Simulation summary

| Compound | Space group | System | Functional | Mn²⁺ emission energy (r2SCAN+U) [eV] |
|---|---|---|---|---|
| PbCd$_{2}$Br$_{6}$ | R-3m | - | r2SCAN+U, scaled to measurement | 1.92 |
| calcium fluosilicate | P-31c | - | r2SCAN+U, scaled to measurement | 2.42 |
| Zn$_{3}$In$_{2}$F$_{8}$ | C2/m | - | r2SCAN+U, scaled to measurement | 1.98 |
| Sr$_{2}$CaF$_{6}$ | P-3m1 | - | r2SCAN+U, scaled to measurement | 2.33 |
| CaHfO3 | R-3 | - | r2SCAN+U, scaled to measurement | 2.18 |
| La2MgSnO6 | P21/c | - | r2SCAN+U, scaled to measurement | 1.73 |
| Lu2MgO4 | Fd-3m | - | r2SCAN+U, scaled to measurement | 2.66 |
| CaSiTeO6 | P312 | - | r2SCAN+U, scaled to measurement | 2.41 |
| potassium calcium trifluoride | Pnma | - | r2SCAN+U, scaled to measurement | 2.14 |
| MgBeF$_{4}$ | Ia-3d | - | r2SCAN+U, scaled to measurement | 2.33 |
| KCaY(PO$_{4}$)$_{2}$ | P6$_{4}$ | ion: Mn2+ | r2SCAN+U, scaled to measurement | 2.12 |
| Mg$_{8}$Te$_{7}$S | P-43m | ion: Mn2+ | r2SCAN+U, scaled to measurement | 2.54 |
| LiCdAlF$_{6}$ | P-6c2 | - | r2SCAN+U, scaled to measurement | 2.40 |
| SrAgAsO$_{4}$ | Cmcm | - | r2SCAN+U, scaled to measurement | 2.23 |
| BaCa$_{2}$Zn$_{3}$Te$_{2}$O$_{12}$ | I4$_{1}$/acd | - | r2SCAN+U, scaled to measurement | 2.34 |
| BaCa$_{2}$O$_{3}$ | P-3m1 | - | r2SCAN+U, scaled to measurement | 1.84 |
| CaZnGa4O8 | F-43m | - | r2SCAN+U, scaled to measurement | 2.55 |
| ilmenite-type ZnTiO3 | R-3 | - | r2SCAN+U, scaled to measurement | 1.76 |
| CdZnGeSiN$_{4}$ | I-4 | - | r2SCAN+U, scaled to measurement | 1.97 |
| BaCaCdGa2GeO8 | Pc | - | r2SCAN+U, scaled to measurement | 2.28 |
| zinc(II) fluoride | I-42d | - | r2SCAN+U, scaled to measurement | 2.32 |
| Ca$_{4}$Be$_{3}$(SeO$_{4}$)F$_{12}$ | P-4 | - | r2SCAN+U, scaled to measurement | 2.59 |
| SrCa(SO$_{4}$)$_{2}$ | Pmmn | - | r2SCAN+U, scaled to measurement | 2.56 |
| SrMgB$_{2}$O$_{5}$ | P2$_{1}$/c | - | r2SCAN+U, scaled to measurement | 1.56 |